DFT results

r2SCAN+U run on AgCu5Ge5BO18 [P1] finished: density = 3.67 g/cm³
r2SCAN+rVV10 run on HgSn9Se18 [R-3m] finished: density = 5.89 g/cm³, energy above competing phases = 41 meV/atom, cohesive energy = 3.27 eV/atom, states at Fermi level = 0.30 per eV per atom
r2SCAN+U run on Cu2Mg7O9 [I4/mmm] finished: density = 4.34 g/cm³, energy above competing phases = 39 meV/atom
DFT (LDA) run on GaTi36O18 [P3m1] finished: density = 5.36 g/cm³, energy above competing phases = 88 meV/atom, states at Fermi level = 0.38 per eV per atom